DFT results

Formula; Space group; System; Method; Static dielectric constant used in AMSET; Effective polar-mode energy E_po [meV]
Se₁₁S; C2; -; phonons at Γ and the response to a field (r2SCAN+rVV10); 11.0; 18
Te₃S; P3₁21; temperature: 300, bands: hse06, carriers: electrons, doping: 19; phonons at Γ and the response to a field (r2SCAN+rVV10); 23.7; 13
gold aluminum telluride (AuAlTe₂); Ibam; temperature: 900, bands: hse06, carriers: electrons, doping: 19; phonons at Γ and the response to a field (r2SCAN+rVV10); 9.6; 36
rhombohedral Bi₂Te₃; R3̄m; temperature: 600, bands: hse06, carriers: holes, doping: 19; phonons at Γ and the response to a field (r2SCAN+rVV10); 73.5; 16
protactinium cobalt germanide (PaCoGe); Pnma; -; phonons at Γ and the response to a field (r2SCAN); 62.7; 22
potassium mercury nickel oxide (K₂Hg₃NiO₆); R3̄; temperature: 600, bands: hse06, carriers: electrons, doping: 19; phonons at Γ and the response to a field (r2SCAN+U); 8.1; 36
Sb₂Te₃; P3̄m1; temperature: 600, bands: hse06, carriers: electrons, doping: 19; phonons at Γ and the response to a field (r2SCAN+rVV10); 97.1; 18
zinc gold indium telluride (Zn₂AuInTe₄); I4̄; temperature: 600, bands: hse06, carriers: holes, doping: 19; phonons at Γ and the response to a field (r2SCAN+rVV10); 13.4; 19
HgAsP; Pna2₁; temperature: 600, bands: hse06, carriers: holes, doping: 19; phonons at Γ and the response to a field (r2SCAN+rVV10); 17.9; 9
SbSiTe₃; R3̄; temperature: 600, bands: hse06, carriers: holes, doping: 19; phonons at Γ and the response to a field (r2SCAN+rVV10); 33.5; 17
SnSb₂Te₄; P6₃mc; temperature: 600, bands: hse06, carriers: holes, doping: 19; phonons at Γ and the response to a field (r2SCAN+rVV10); 208.4; 17
sodium indium tin germanide (NaInSn₃Ge₂); P2₁2₁2; temperature: 300, bands: hse06, carriers: electrons, doping: 19; phonons at Γ and the response to a field (r2SCAN); 22.7; 11
RhSbTe; P2₁3; temperature: 600, bands: hse06, carriers: electrons, doping: 19; phonons at Γ and the response to a field (r2SCAN); 29.5; 25
BeGeN₂; I4̄2d; temperature: 300, bands: hse06, carriers: holes, doping: 19; phonons at Γ and the response to a field (r2SCAN); 9.1; 101
Se8S; C2; -; phonons at Γ and the response to a field (r2SCAN+rVV10); 10.7; 18
Zn₂SnSb₂I₂; P4̄m2; temperature: 600, bands: hse06, carriers: electrons, doping: 19; phonons at Γ and the response to a field (r2SCAN+rVV10); 10.6; 13
IrSbAs; P2₁/c; temperature: 600, bands: hse06, carriers: holes, doping: 19; phonons at Γ and the response to a field (r2SCAN+rVV10); 26.1; 27
gallium tin telluride (Ga₄SnTe₉); P4; temperature: 600, bands: hse06, carriers: electrons, doping: 19; phonons at Γ and the response to a field (r2SCAN+rVV10); 23.6; 17
CdGe₇Te₈; R3m; temperature: 600, bands: hse06, carriers: holes, doping: 19; phonons at Γ and the response to a field (r2SCAN+rVV10); 89.0; 17
ordered Cu₂Cd₀.₅Zn₀.₅SnS₄; P4̄2m; -; phonons at Γ and the response to a field (r2SCAN); 12.5; 33
Ag₂ZnSiTe₄; I4̄; temperature: 300, bands: hse06, carriers: electrons, doping: 19; phonons at Γ and the response to a field (r2SCAN); 11.3; 21
copper tantalum telluride (Cu₃TaTe₄); P4̄3m; temperature: 600, bands: hse06, carriers: electrons, doping: 19; phonons at Γ and the response to a field (r2SCAN+rVV10); 9.2; 17
α-As₂Te₃; C2/m; temperature: 600, bands: hse06, carriers: electrons, doping: 19; phonons at Γ and the response to a field (r2SCAN+rVV10); 90.2; 16
chalcopyrite CuGaTe₂; I4̄2d; -; phonons at Γ and the response to a field (r2SCAN+rVV10); 13.3; 25
ruthenium hafnium silicide (Ru₂HfSi); Fm3̄m; temperature: 900, bands: hse06, carriers: holes, doping: 19; phonons at Γ and the response to a field (r2SCAN); 53.6; 37
silver gallium oxide (AgGaO₂); Pna2₁; -; phonons at Γ and the response to a field (r2SCAN); 10.4; 45
PdSiSe₃; C2/m; -; phonons at Γ and the response to a field (r2SCAN+rVV10); 8.9; 41
molybdenum oxide (MoO₃); I23; temperature: 900, bands: hse06, carriers: electrons, doping: 19; phonons at Γ and the response to a field (r2SCAN); 14.5; 85
CuCdAuSiTe₄; Pc; -; phonons at Γ and the response to a field (r2SCAN+rVV10); 13.6; 14
thallium bismuth telluride (TlBiTe₂); R3m; temperature: 300, bands: hse06, carriers: holes, doping: 19; phonons at Γ and the response to a field (r2SCAN+rVV10); 62.8; 14
intermetallic PaCoSn; F4̄3m; temperature: 900, bands: hse06, carriers: holes, doping: 19; phonons at Γ and the response to a field (r2SCAN); 49.8; 20
cesium copper vanadium telluride (CsCu₂VTe₄); C2; temperature: 600, bands: hse06, carriers: holes, doping: 19; phonons at Γ and the response to a field (r2SCAN+rVV10); 10.5; 9